DFT results

ScGaS3 (Pmn2_1)
functional: DFT-r2SCAN
crystal density: 3.24 g/cc
E_hull (compound itself excluded from the hull): 2 meV atom⁻¹
atomisation energy per atom: 4.65 eV/atom

Hg3ScOF7 (P3m1)
functional: r2SCAN+D4
crystal density: 7.38 g/cc
E_hull (compound itself excluded from the hull): 120 meV atom⁻¹

BaAgSn3 (I4mm)
functional: DFT-r2SCAN
crystal density: 6.88 g/cc
E_hull (compound itself excluded from the hull): -8 meV atom⁻¹
atomisation energy per atom: 3.38 eV/atom
D(EF): 0.24 per eV per atom

Ga2GeS5 (Imm2)
functional: DFT-r2SCAN
crystal density: 3.43 g/cc
E_hull (compound itself excluded from the hull): 16 meV atom⁻¹

KBH4 (F-43m)
functional: r2SCAN+rVV10
crystal density: 1.10 g/cc
E_hull (compound itself excluded from the hull): 28 meV atom⁻¹
atomisation energy per atom: 3.19 eV/atom
measured: density 1.178 g/cm³ (cubic)

GdF3 (P63/m)
functional: DFT-r2SCAN
crystal density: 6.30 g/cc
E_hull (compound itself excluded from the hull): 21 meV atom⁻¹
atomisation energy per atom: 6.06 eV/atom
measured: GdF3 (orthorhombic YF3 type, Pnma): density 7.047 g/cm³ (X-ray density, X-ray diffraction)

ScP3O8F2 (P1)
functional: DFT-r2SCAN
crystal density: 2.63 g/cc
E_hull (compound itself excluded from the hull): -10 meV atom⁻¹
atomisation energy per atom: 5.53 eV/atom

SbAsF6 (Fdd2)
functional: DFT-r2SCAN
crystal density: 3.85 g/cc
E_hull (compound itself excluded from the hull): 6 meV atom⁻¹
atomisation energy per atom: 3.71 eV/atom

SiB3N3H4 (C2)
functional: r2SCAN+rVV10
crystal density: 1.45 g/cc
atomisation energy per atom: 5.07 eV/atom

CrSiP (C2/m)
functional: DFT-r2SCAN
crystal density: 4.72 g/cc
E_hull (compound itself excluded from the hull): 192 meV atom⁻¹
atomisation energy per atom: 4.04 eV/atom
D(EF): 0.34 per eV per atom

CaMgNb2O6 (R3)
functional: DFT-r2SCAN
crystal density: 4.84 g/cc
atomisation energy per atom: 6.25 eV/atom
D(EF): 0.287 per eV per atom

BaAg2O4 (I4_1/a)
functional: DFT-r2SCAN
crystal density: 6.55 g/cc
E_hull (compound itself excluded from the hull): -90 meV atom⁻¹
atomisation energy per atom: 3.81 eV/atom